First-principles data

Calculations on PoCl (C2/m) (+2.25% biaxial strain in the (001) plane) with DFT-LDA (remark: doubtful: it relaxed to a cell whose proportions differ from the given one's by over 8%) yield a wavenumber of the lowest-lying optical phonon at the Brillouin zone centre (negative if imaginary) of 33.33 1/cm.

Calculations on Ta3NbRh4In2 (Amm2) with DFT (PBEsol) yield a N(E) within ~0.4 eV of EF of 0.736 states/eV per atom, a highest Gamma-point phonon wavenumber of the calculated cell of 241.0 1/cm and an energy relative to the composition-weighted average of Ta2Rh2In and Nb2Rh2In in their I4/mmm forms of 1.453 meV/atom.